Calculated properties

Crystal; Symmetry; Case; Functional; Remark; Result
LaPt2Ge2; I4/mmm; -; AM05; -; density of states within about 0.4 eV of the Fermi level 0.640 states/eV per atom
InMnGaCl6; P312; spins ferromagnetic; DFT-HSE06; doubtful: it includes the strain energy of another functional's geometry; formation energy -1.2 eV/atom
In2HfSiO7; Cm; -; DFT-HSE06; -; computed smallest direct gap 4.494 eV
ZrSeTe; I2_12_12_1; +0.5% axial strain in the [010] direction; DFT-PBEsol; -; "median energy of the optical transitions 3.209 eV; energy relative to the unstrained cell 0.043 meV/atom; uniaxial stress, positive in tension 0.077 GPa"
HfZr2S5Te; P1; -; HSE06+D3; doubtful; electron effective mass 0.60 m_e
MgSc5Mn3Ni3; Imm2; -; DFT-HSE06; -; computed band gap 0.0 eV
β-molybdenum monoboride; Cmcm; -1.6% axial strain in the [010] direction; DFT-PBEsol; -; "energy relative to the unstrained cell 3.732 meV/atom; uniaxial stress, positive in tension -7.146 GPa"
Co5CuGa4; P4/mmm; -; DFT-PBEsol; -; "density of states within about 0.2 eV of the Fermi level 0.724 states/eV per atom; spin polarisation near the Fermi level -36.34 %; largest spin moment on one atom 0.389 μB"